{"formula": "the reaction CCCH2CC(O)O* → CCH2CC(O)O* + C* on Ir(100)", "xc": "r²SCAN+rVV10//rev-vdW-DF2", "remark": "not checked against measurements", "energy change of the surface reaction, each species adsorbed on its own [eV]": -0.68}
{"formula": "*HCOOH → *COOH + *H on CH2CHCH2*-precovered Ru(0001), 2.9 CH2CHCH2* nm⁻²", "case": "1.02 nm² cell", "xc": "optB88-vdW//rev-vdW-DF2", "remark": "not checked against measurements", "energy change of the surface reaction, each species adsorbed on its own [eV]": -0.51}
{"formula": "the reaction CH3C(O)O* → CH2C(O)O* + H* on Rh(100)", "xc": "r²SCAN+rVV10//rev-vdW-DF2", "remark": "not checked against measurements", "energy change of the surface reaction, each species adsorbed on its own [eV]": -0.21}
{"formula": "(2×1)-reconstructed Si(100) carrying one H on every dimer atom", "case": "etch step (*Si)2(*SiH)SiCl + Cl(g) → (*Si)(*SiH)SiCl2 + *Si• (Cl• breaking the Si-Si back bond), 1.18 nm² cell", "xc": "RPBE//r²SCAN+rVV10", "remark": "not checked against measurements; without the halogen atom's spin-orbit coupling", "E(product) − E(separated reactants) [eV]": -1.14}
{"formula": "the reaction ZrBr4* + AlH2* → AlH2Br* + ZrBr3* on Al-terminated D023-ZrAl3(110)", "xc": "rev-vdW-DF2", "remark": "this method puts whole depositions too far uphill", "energy change of the surface reaction, each species adsorbed on its own [eV]": 0.23}
{"formula": "CH4* → CH3* + H* on the Mo/Si-terminated (110) surface of tetragonal MoSi2", "xc": "r²SCAN+rVV10//rev-vdW-DF2", "remark": "not checked against measurements", "energy change of the surface reaction, each species adsorbed on its own [eV]": 0.48}